Simulation summary

Q: What does r²SCAN+D3(BJ) give for triclinic C6H12Se2 [P-1]?
A: The electron effective mass is 2.63 m₀.

Q: What does TASK give for tetragonal silicon disulfide [I4/mcm]?
A: The electron effective mass is 0.91 m₀.

Task: estimate the TPSS result for orthorhombic germanium dioxide [Pbca].
Answer: electron effective mass 0.24 m₀

Q: What does rSCAN give for rhombohedral Mn3WO6 [R-3] (-1% uniaxial strain along [11-20]) (remark: not the ground state; doubtful)?
A: The electron effective mass is 1.79 m₀.

Q: What does HSE give for orthorhombic silver antimony sulfide [Pnma] (-0.5% biaxial strain in the (010) plane)?
A: The electron effective mass is 0.37 m₀.

Task: estimate the HSE06+D3(BJ) result for anorpiment (arsenic trisulfide).
Answer: electron effective mass 0.76 m₀

Task: estimate the r²SCAN+D3(BJ) result for orthorhombic C2H10N2O5 [P21212] (at 8 GPa).
Answer: electron effective mass 1.48 m₀

Q: What does optPBE-vdW give for α-mercury sulfide (at 1 GPa)?
A: The electron effective mass is 0.73 m₀.
Experiment gives HgS (zinc blende, F-43m) at ambient pressure an electron mass of 0.05 m_e.

Q: What does optB88-vdW give for tetragonal PbZn4Se5 [I-4m2]?
A: The electron effective mass is 0.47 m₀.

Task: estimate the r²SCAN result for orthorhombic CsTlAg2Br4 [I222].
Answer: electron effective mass 1.54 m₀

Task: estimate the HISS result for tetragonal Tl2MnSiSe4 [I-42m].
Answer: electron effective mass 0.31 m₀

Task: estimate the r²SCAN result for SrO2 [I4/mmm] (at 9 GPa).
Answer: electron effective mass 0.57 m₀